Relaxed structures from a DFT study of Co substituting for Ni at the Σ5 (210)[001] symmetric tilt grain boundary in CsCl-type NiAl

They can include metastable forms and reference structures, such as a clean host or a free molecule. Learned potentials proposed many of the starting structures, and made any amorphous part.

A bicrystal and its third vector (Al88CoNi87, net moment 1.5 μB), relaxed in r2SCAN:
176
Lattice="5.7275 6.4036 0.0015 -5.7275 6.4036 0.0016 -0.0004 0.007 28.843" pbc="T T T"
Al -2.15 4.388 0.742
Al 0.715 4.388 0.743
Al 3.578 4.388 0.742
Al 0.714 10.791 0.744
Ni -3.581 6.168 1.603
Ni -0.717 6.167 1.602
Ni 2.146 6.168 1.605
Ni 5.01 6.168 1.604
Al 0.714 1.712 1.884
Al -2.149 8.116 1.885
Al 0.715 8.116 1.885
Al 3.578 8.115 1.884
Ni -0.718 3.605 2.632
Ni 2.146 3.605 2.636
Ni -0.717 10.008 2.636
Ni 2.147 10.009 2.636
Al -2.149 5.532 3.384
Al 0.714 5.532 3.385
Al 3.577 5.53 3.384
Al 0.715 11.933 3.386
Ni -0.718 1.106 3.917
Ni -3.581 7.511 3.92
Ni -0.717 7.513 3.921
Ni 2.146 7.511 3.919
Al -2.148 2.984 4.574
Al 0.713 2.984 4.575
Al -2.15 9.388 4.578
Al 0.715 9.388 4.578
Ni -3.578 4.881 5.259
Ni -0.717 4.884 5.259
Ni 2.143 4.881 5.261
Ni -0.717 11.286 5.261
Al -5.011 6.824 5.868
Al -2.148 6.827 5.87
Al 0.713 6.827 5.87
Al 3.576 6.824 5.867
Ni -0.717 2.322 6.478
Ni -3.584 8.73 6.483
Ni -0.717 8.741 6.494
Ni 2.15 8.73 6.481
Al -2.146 4.259 7.169
Al 0.711 4.259 7.171
Al 3.573 4.263 7.166
Al 0.72 10.667 7.168
Ni -3.58 6.199 7.804
Ni -0.717 6.2 7.805
Ni 2.145 6.199 7.806
Ni 5.01 6.2 7.795
Al 0.716 1.714 8.427
Al -2.151 8.12 8.428
Al 0.716 8.12 8.428
Al 3.577 8.118 8.427
Ni -0.717 3.635 9.089
Ni 2.143 3.65 9.083
Ni -0.717 10.055 9.075
Ni 2.149 10.053 9.083
Al -2.146 5.555 9.729
Al 0.712 5.555 9.73
Al 3.577 5.558 9.73
Al 0.716 11.961 9.732
Ni -0.717 1.069 10.367
Ni -3.574 7.479 10.369
Ni -0.717 7.472 10.364
Ni 2.14 7.479 10.368
Al -2.15 2.999 10.966
Al 0.715 2.999 10.967
Al -2.146 9.409 10.966
Al 0.711 9.409 10.966
Ni -3.575 4.893 11.677
Ni -0.717 4.89 11.681
Ni 2.141 4.893 11.678
Co -0.717 11.301 11.657
Al -5.016 6.831 12.301
Al -2.149 6.837 12.298
Al 0.714 6.837 12.298
Al 3.581 6.831 12.299
Ni -0.717 2.359 12.808
Ni -3.585 8.759 12.808
Ni -0.717 8.756 12.809
Ni 2.15 8.759 12.807
Al -2.149 4.181 13.676
Al 0.714 4.18 13.677
Al 3.585 4.187 13.653
Al 0.707 10.59 13.654
Ni -3.579 6.093 14.076
Ni -0.717 6.101 14.074
Ni 2.144 6.093 14.077
Ni 5.01 6.098 14.084
Al -0.718 2.018 15.17
Al -3.581 8.422 15.169
Al -0.718 8.418 15.17
Al 2.145 8.422 15.168
Ni -5.011 6.644 16.033
Ni -2.153 6.641 16.031
Ni 0.718 6.641 16.032
Ni 3.575 6.644 16.031
Al -3.585 4.694 16.304
Al -0.718 4.696 16.303
Al 2.149 4.694 16.305
Al -0.718 11.1 16.305
Ni -2.151 2.805 17.058
Ni 0.716 2.805 17.06
Ni -2.148 9.205 17.06
Ni 0.713 9.205 17.06
Al -0.718 0.878 17.808
Al -3.581 7.281 17.814
Al -0.718 7.278 17.81
Al 2.146 7.281 17.812
Ni -2.151 5.297 18.341
Ni 0.715 5.297 18.343
Ni 3.578 5.3 18.342
Ni 0.713 11.703 18.343
Al -0.718 3.423 18.999
Al 2.147 3.422 19.002
Al -0.718 9.826 19.001
Al 2.145 9.826 19.002
Ni 0.714 1.525 19.686
Ni -2.149 7.927 19.686
Ni 0.713 7.927 19.686
Ni 3.578 7.928 19.686
Al -3.582 5.984 20.292
Al -0.718 5.984 20.292
Al 2.146 5.984 20.294
Al 5.01 5.985 20.292
Ni -2.15 4.079 20.905
Ni 0.714 4.078 20.907
Ni 3.578 4.079 20.906
Ni 0.714 10.483 20.907
Al -0.718 2.143 21.594
Al -3.582 8.547 21.597
Al -0.718 8.547 21.596
Al 2.146 8.547 21.595
Ni -5.013 6.605 22.232
Ni -2.15 6.605 22.23
Ni 0.714 6.605 22.23
Ni 3.577 6.605 22.23
Al -3.581 4.684 22.853
Al -0.718 4.684 22.853
Al 2.145 4.684 22.854
Al -0.718 11.087 22.855
Ni -2.15 2.747 23.511
Ni 0.714 2.747 23.512
Ni -2.15 9.151 23.512
Ni 0.714 9.151 23.512
Al -0.718 0.843 24.156
Al -3.582 7.247 24.159
Al -0.718 7.248 24.158
Al 2.146 7.247 24.158
Ni -2.15 5.334 24.792
Ni 0.714 5.334 24.793
Ni 3.577 5.333 24.791
Ni 0.714 11.737 24.793
Al -0.718 3.402 25.388
Al 2.145 3.402 25.389
Al -0.718 9.805 25.389
Al 2.146 9.805 25.389
Ni 0.714 1.513 26.103
Ni -2.15 7.917 26.103
Ni 0.714 7.917 26.103
Ni 3.578 7.917 26.103
Al -3.582 5.973 26.723
Al -0.718 5.974 26.723
Al 2.146 5.974 26.725
Al 5.009 5.973 26.723
Ni -2.15 4.048 27.226
Ni 0.714 4.049 27.227
Ni 3.577 4.048 27.225
Ni 0.714 10.452 27.227
Al -0.718 2.231 28.093
Al -3.582 8.635 28.097
Al -0.718 8.636 28.095
Al 2.146 8.635 28.095
Ni -5.014 6.725 28.499
Ni -2.15 6.726 28.497
Ni 0.714 6.726 28.497
Ni 3.578 6.725 28.497

A bicrystal and its third vector (Al44CoNi43, net moment 1.3 μB), relaxed in r2SCAN:
88
Lattice="5.7275 0 0.0001 2.8638 6.4036 0.0032 0.0006 0.014 28.8531" pbc="T T T"
Al 3.579 4.391 0.745
Al 6.442 4.39 0.745
Ni 5.011 6.169 1.606
Ni 7.874 6.17 1.606
Al 3.579 1.714 1.886
Al 6.442 1.714 1.886
Ni 2.146 3.606 2.636
Ni 5.011 3.607 2.638
Al 3.579 5.533 3.387
Al 6.443 5.534 3.388
Ni 2.146 1.112 3.921
Ni 5.011 1.11 3.921
Al 3.578 2.987 4.578
Al 6.444 2.987 4.579
Ni 5.01 4.882 5.262
Ni 7.875 4.888 5.263
Al 0.719 0.425 5.871
Al 3.575 0.425 5.87
Ni 2.147 2.338 6.495
Ni 5.011 2.327 6.482
Al 3.583 4.264 7.171
Al 6.44 4.264 7.171
Ni 5.011 6.198 7.813
Ni 7.874 6.203 7.797
Al 3.58 1.715 8.43
Al 6.442 1.715 8.429
Ni 2.147 3.649 9.079
Ni 5.012 3.636 9.089
Al 3.576 5.558 9.733
Al 6.446 5.559 9.734
Ni 2.147 1.074 10.37
Ni 5.012 1.081 10.374
Al 3.573 3.011 10.973
Al 6.45 3.011 10.974
Ni 5.011 4.902 11.68
Co 7.875 4.905 11.661
Al 0.709 0.435 12.303
Al 3.586 0.435 12.302
Ni 2.148 2.356 12.818
Ni 5.011 2.37 12.815
Al 3.573 4.203 13.662
Al 6.45 4.202 13.661
Ni 5.013 6.12 14.083
Ni 7.875 6.112 14.095
Al 2.15 2.036 15.18
Al 5.013 2.04 15.177
Ni 0.716 0.262 16.042
Ni 3.583 0.262 16.043
Al 2.149 4.716 16.313
Al 5.013 4.717 16.306
Ni 3.582 2.825 17.068
Ni 6.444 2.826 17.068
Al 2.149 0.898 17.822
Al 5.013 0.898 17.821
Ni 3.582 5.317 18.352
Ni 6.444 5.318 18.352
Al 2.149 3.442 19.01
Al 5.013 3.442 19.01
Ni 0.717 1.544 19.696
Ni 3.581 1.544 19.696
Al 5.013 6.004 20.303
Al 7.877 6.004 20.303
Ni 3.581 4.099 20.915
Ni 6.445 4.099 20.916
Al 2.149 2.162 21.605
Al 5.013 2.162 21.605
Ni 0.717 0.22 22.24
Ni 3.58 0.219 22.241
Al 2.149 4.702 22.864
Al 5.012 4.702 22.864
Ni 3.58 2.764 23.522
Ni 6.445 2.764 23.521
Al 2.149 0.861 24.168
Al 5.013 0.861 24.168
Ni 3.58 5.351 24.804
Ni 6.445 5.351 24.803
Al 2.149 3.418 25.399
Al 5.013 3.418 25.399
Ni 0.717 1.529 26.114
Ni 3.58 1.529 26.114
Al 5.012 5.99 26.736
Al 7.876 5.99 26.736
Ni 3.58 4.065 27.238
Ni 6.444 4.065 27.238
Al 2.148 2.249 28.107
Al 5.012 2.248 28.105
Ni 0.716 0.339 28.508
Ni 3.58 0.339 28.508

A bicrystal and its third vector (Al22CoNi21, net moment 1.1 μB), relaxed in r2SCAN:
44
Lattice="2.8638 0 0 0 6.4036 0.0066 0.0001 0.0297 28.8643" pbc="T T T"
Al 0.713 4.385 0.745
Ni 2.146 6.166 1.603
Al 0.713 1.71 1.89
Ni 2.145 3.604 2.637
Al 0.714 5.533 3.387
Ni 2.145 1.109 3.923
Al 0.714 2.986 4.581
Ni 2.146 4.887 5.262
Al 0.714 0.426 5.874
Ni 2.146 2.338 6.496
Al 0.714 4.265 7.171
Ni 2.146 6.196 7.812
Al 0.714 1.71 8.428
Ni 2.146 3.632 9.087
Al 0.715 5.554 9.745
Ni 2.146 1.09 10.369
Al 0.715 3.028 10.986
Co 2.147 4.91 11.651
Al 0.715 0.419 12.289
Ni 2.147 2.354 12.823
Al 0.715 4.229 13.623
Ni 2.147 6.141 14.093
Al 2.15 2.067 15.186
Ni 0.718 0.292 16.048
Al 2.149 4.746 16.308
Ni 0.718 2.856 17.076
Al 2.149 0.925 17.828
Ni 0.717 5.344 18.357
Al 2.149 3.472 19.017
Ni 0.718 1.574 19.7
Al 2.149 6.033 20.307
Ni 0.717 4.128 20.924
Al 2.149 2.19 21.61
Ni 0.717 0.247 22.246
Al 2.149 4.73 22.872
Ni 0.717 2.792 23.529
Al 2.149 0.887 24.175
Ni 0.717 5.376 24.813
Al 2.149 3.445 25.408
Ni 0.716 1.555 26.122
Al 2.148 6.017 26.744
Ni 0.717 4.092 27.248
Al 2.148 2.275 28.115
Ni 0.716 0.367 28.517
